Simulation summary

Formula, Symmetry, System, Functional, Remark, Result
Mn₃FeGe₄, "R3, no. 146", at 2 GPa, LAK, -, density of electronic states g(E) within roughly 0.2 eV on either side of the Fermi level 0.456 states/eV per atom; spin polarization around the Fermi energy -4.00 %; largest local spin magnetic moment μ_spin 2.833 μB
Pt₃PdGe₂Si₂, "Pm, no. 6", -, PBEsol, -, density of electronic states g(E) within roughly 0.2 eV on either side of the Fermi level 0.240 states/eV per atom
Zr₂TiPdSi₄, "Pm, no. 6", -, PBEsol, -, density of electronic states g(E) within roughly 0.2 eV on either side of the Fermi level 0.392 states/eV per atom
RhCo₄Ni, "P3m1, no. 156", -, PBE, -, density of electronic states g(E) within roughly 0.2 eV on either side of the Fermi level 1.194 states/eV per atom; spin polarization around the Fermi energy -50.87 %; largest local spin magnetic moment μ_spin 1.726 μB
PtCo₂Si₆, "P3̄m1, no. 164", -, rev-vdW-DF2, -, density of electronic states g(E) within roughly 0.2 eV on either side of the Fermi level 0.258 states/eV per atom
HfMoN₂, "P3̄m1, no. 164", +1% biaxial strain in the (0001) plane, LDA, doubtful, density of electronic states g(E) within roughly 0.2 eV on either side of the Fermi level 0.284 states/eV per atom
HfWN₂, "P6̄m2, no. 187", -, LDA, -, density of electronic states g(E) within roughly 0.2 eV on either side of the Fermi level 0.329 states/eV per atom; Fermi-surface average of v_F 2.740 10⁵ m/s
TeSe, "P4/mmm, no. 123", -2.25% uniaxial strain along [110], LDA (VWN), -, density of electronic states g(E) within roughly 0.2 eV on either side of the Fermi level 0.531 states/eV per atom; Fermi-surface average of v_F 13.98 10⁵ m/s
Cu₂Cd₂N, "P4/mmm, no. 123", at 6 GPa, PBE, -, density of electronic states g(E) within roughly 0.2 eV on either side of the Fermi level 0.351 states/eV per atom
WC-type NbN, "P6̄m2, no. 187", -, revPBE, -, density of electronic states g(E) within roughly 0.2 eV on either side of the Fermi level 0.109 states/eV per atom
rock-salt SnSb, Fm-3m, +0.8% biaxial strain in the (001) plane, PBEsol, -, density of electronic states g(E) within roughly 0.2 eV on either side of the Fermi level 0.456 states/eV per atom; Fermi-surface average of v_F 13.40 10⁵ m/s; ΔE vs. the undeformed cell 1.758 meV per atom; avg. in-plane stress (+ = tension) 1.204 GPa
1T-TaSe₂, "P3̄m1, no. 164", -2.25% biaxial strain in the (0001) plane, LDA, -, density of electronic states g(E) within roughly 0.2 eV on either side of the Fermi level 0.440 states/eV per atom; Fermi-surface average of v_F 6.590 10⁵ m/s; ΔE vs. the undeformed cell 12.54 meV per atom; avg. in-plane stress (+ = tension) -4.489 GPa
CoAuC₄, "R3̄m, no. 166", on the lattice of CoNiC4, PBEsol, -, density of electronic states g(E) within roughly 0.2 eV on either side of the Fermi level 0.249 states/eV per atom
InTe, Fm-3m, -, PBEsol, -, density of electronic states g(E) within roughly 0.2 eV on either side of the Fermi level 0.502 states/eV per atom; Fermi-surface average of v_F 9.314 10⁵ m/s
TlAgSe, P4/mmm, at 15 GPa, MS2, -, density of electronic states g(E) within roughly 0.2 eV on either side of the Fermi level 0.350 states/eV per atom
CoAuAg₂, "Pmm2, no. 25", on the lattice of IrAuAg2, PBE, -, density of electronic states g(E) within roughly 0.2 eV on either side of the Fermi level 1.046 states/eV per atom; spin polarization around the Fermi energy -73.85 %; largest local spin magnetic moment μ_spin 1.850 μB
Hf₂Se₃Te, "P3m1, no. 156", -, LDA, -, density of electronic states g(E) within roughly 0.2 eV on either side of the Fermi level 0.183 states/eV per atom
NbWTe₄, -, atomically thin sheet, LDA, "doubtful: the average over energy may be far from the value at the Fermi level itself, and can even change the other way", density of electronic states g(E) within roughly 0.2 eV on either side of the Fermi level 0.693 states/eV per atom
NbZrCN, "R3m, no. 160", -, TPSS, -, density of electronic states g(E) within roughly 0.2 eV on either side of the Fermi level 0.335 states/eV per atom; Fermi-surface average of v_F 6.622 10⁵ m/s
rutile-type RuO₂, -, -, r2SCAN, -, density of electronic states g(E) within roughly 0.2 eV on either side of the Fermi level 0.485 states/eV per atom; Hill-averaged shear modulus G_H 105.6 GPa; isotropic Young's modulus in the Voigt–Reuss–Hill (VRH) scheme 282.1 GPa; elastic constant C11 325.3 GPa; elastic constant C12 271.4 GPa; elastic constant C13 209.1 GPa
CoFe₂Ni, "Pmm2, no. 25", -, r2SCAN, -, density of electronic states g(E) within roughly 0.2 eV on either side of the Fermi level 0.821 states/eV per atom; spin polarization around the Fermi energy -67.60 %; largest local spin magnetic moment μ_spin 2.862 μB
ZrTaCN, P4/mmm, "+1.6% uniaxial strain along [001], other dimensions held", WC, -, density of electronic states g(E) within roughly 0.2 eV on either side of the Fermi level 0.344 states/eV per atom; Fermi-surface average of v_F 8.369 10⁵ m/s
Sr₂RuO₂S₂, "Imm2, no. 44", +1% biaxial strain in the (001) plane, PBEsol, "doubtful: the average over energy may be far from the value at the Fermi level itself, and can even change the other way", density of electronic states g(E) within roughly 0.2 eV on either side of the Fermi level 0.492 states/eV per atom
MnMg₂In, "Fm3̄m, no. 225", -, LDA, -, density of electronic states g(E) within roughly 0.2 eV on either side of the Fermi level 0.537 states/eV per atom; Fermi-surface average of v_F 6.146 10⁵ m/s; spin polarization around the Fermi energy -40.73 %; largest local spin magnetic moment μ_spin 4.123 μB